Simulation summary

Calculations on a 2D sheet of Ge2Bi2Se5 with DFT-LDA yield an electron affinity (EA) of 5.1 eV. Calculations on NbAl2 (P6422, #181) with PBEsol+DMFT yield a largest paramagnetic-state d-shell local moment at long times of 0.183 μ_B, a largest instantaneous d-shell moment m_inst of 1.792 μ_B and a quasiparticle mass enhancement of 1.120. With SOGGA, we obtain for BaAgAl6 (P4/mmm, #123) a calculated energy band gap of 0.0 eV. Calculations on Co4Pt3Mn2 (C2/m) (-2.4% biaxial strain in the (001) plane) with DFT (PBEsol) yield an a of 10.78 Å, a cell parameter along the b axis of 3.560 Å, a unit-cell edge length c of 6.025 Å, a density of 14.02 g/cm3, an average nearest-neighbor distance ⟨dNN⟩ of 2.476 Å and a minimum first-shell coordination distance d_min of Pt of 2.544 Å. With DFT (PBEsol), we obtain for MnAu2Ag6 (P-1, #2) (uniaxial strain ε = +1% along [100]) a mean atomic volume of 17 Å³ per atom. When Mg2GeO4 (spinel, Fd-3m) is measured, the optical gap is 5.1 eV (film, spectroscopic ellipsometry). With WC, we obtain for Mg2GeO4 (Fd-3m) (at 7.5 GPa) a calculated Eg^dir of 3.683 eV. Calculations on Co2PtNi (Pmma, #51) (under an applied pressure of 4 GPa) with r2SCAN meta-GGA yield a density of electronic states g(E) within roughly 0.2 eV on either side of the Fermi level of 0.787 states/eV per atom, a spin polarisation near the Fermi level of -61.80 % and a maximum local spin moment of 1.956 μ_B. With HISS, we obtain for D022 VAl3 (I4/mmm) a calculated energy band gap of 0.0 eV. Calculations on spinel cobalt ferrite (Fd-3m, #227) with DFT (PBEsol) (remark: doubtful: two programs disagree under PBEsol) yield a density of electronic states g(E) within roughly 0.4 eV on either side of the Fermi level of 0.802 states/eV per atom and a spin polarisation near the Fermi level of -93.22 %. With HSE06 hybrid DFT, we obtain for AgC2N3 (silver dicyanamide) (Pnma, #62) ((001) plane strained biaxially by -1.5%) a calculated energy band gap of 4.7 eV. Calculations on SrZn2InGe (I4mm) (on the lattice of SrMg2InGe) with r2SCAN+rVV10 yield a density of electronic states g(E) within roughly 0.2 eV on either side of the Fermi level of 0.216 states/eV per atom. With PBEsol+DMFT, we obtain for PdS2 (Pnnm) a largest paramagnetic-state d-shell local moment at long times of 0.110 μ_B, a largest instantaneous d-shell moment m_inst of 0.908 μ_B and a quasiparticle mass enhancement of 1.144. Calculations on CdSnS2 (Pmmm) with r2SCAN meta-GGA yield a density of electronic states g(E) within roughly 0.4 eV on either side of the Fermi level of 0.064 states/eV per atom. With revTPSS, we obtain for In3Sn (P63/mmc, #194) (remark: doubtful) a density of electronic states g(E) within roughly 0.2 eV on either side of the Fermi level of 0.463 states/eV per atom. Calculations on Ta2Cr (I4/mmm) with DFT (PBEsol) yield a single-crystal elastic constant C13 of 167.9 GPa, a single-crystal elastic constant C33 of 330.7 GPa, a single-crystal elastic constant C44 of 29.75 GPa, a Poisson's ratio (Hill) of 0.403, an aggregate compressional wave velocity VP of 4.389 km/s and a transverse sound velocity vt of the polycrystalline aggregate of 1.771 km/s. With HSE06+BSE, we obtain for BaZrO3 (barium zirconate) (P21/m, #11) (at the lattice parameters of BaTiO3) a n(589 nm) with excitonic effects of 1.955. Calculations on La3Ru2Ge3 (C2/m, #12) ((010) plane strained biaxially by -1%) with PET-OMAD-S (machine-learned potential) yield a mean atomic volume of 22 Å³ per atom. Calculations on WV3P4 (Pm, #6) with r2SCAN meta-GGA yield a density of electronic states g(E) within roughly 0.2 eV on either side of the Fermi level of 0.459 states/eV per atom. Calculations on ZrSnSSe3 (Cm) with HISS (remark: doubtful) yield a calculated energy band gap of 0.7 eV. With DFT (PBEsol), we obtain for AgFeClBr3 (P1, #1) (remark: doubtful) a hole effective mass (harmonic mean over directions) of 1.720 mₑ. Calculations on Ta3Rh5 (Cmmm, #65) with DFT (PBEsol) yield a density of electronic states g(E) within roughly 0.2 eV on either side of the Fermi level of 0.843 states/eV per atom. Calculations on Hf (hafnium) (R-3m, #166) with r2SCAN meta-GGA yield a density of electronic states g(E) within roughly 0.2 eV on either side of the Fermi level of 0.911 states/eV per atom and a mean magnitude of the group velocity on the Fermi surface of 3.965 10⁵ m/s. With PBEsol+DMFT, we obtain for TiMoTaO6 (P-31c, #163) ([11-20] axis strained by +3%, remaining dimensions unchanged) a calculated energy band gap of 1.8 eV. With DFT-LDA, we obtain for In2SnF4 (I4/mmm, #139) a median optical transition energy of 3.851 eV, a GH of 17.50 GPa, a modulus of elasticity (Hill average) of 45.75 GPa, a single-crystal elastic constant C11 of 61.38 GPa and a single-crystal elastic constant C12 of 40.03 GPa.